At the rev-vdW-DF2 level, CH3CHI/Cu(111) shows a shortest bond from adsorbate C to surface Cu of 1.98 Å, a shortest bond from adsorbate I to surface Cu of 2.74 Å, a longest C-H bond length within the adsorbate of 1.11 Å, a C-C bond length within the adsorbate of 1.51 Å and a C-I bond length within the adsorbate of 2.28 Å.